| compound | system | method | remark | E_f(strained) − E_f(unstrained) for q = -1 at EF = E_VBM, hydrostatic ΔV/V0 = +1.5% [meV] | E_f(ε) − E_f(0) for charge state q = -1 with EF at the VBM, biaxial strain ε = +2% in the (001) plane, most favorable orientation [meV] |
|---|---|---|---|---|---|
| zincblende InP | P_In–Cd_In center, lowest-energy configuration for each charge state | HSE | a charge isn't stable at this strain | 74 | -57 |